Computed values

WMo3SSe7, 2D sheet, -1% biaxial strain in its plane; LAK (remark: doubtful); valence band maximum below the vacuum level: 5.58 eV